At the PET-OMat-S (machine-learned potential) level, Ti3W3Ru7 (space group R3m, #160) ((0001) in-plane biaxial strain of -1.2%) shows a strain energy Es of 4.335 meV per atom and a mean biaxial stress (tension positive) of -3.898 GPa.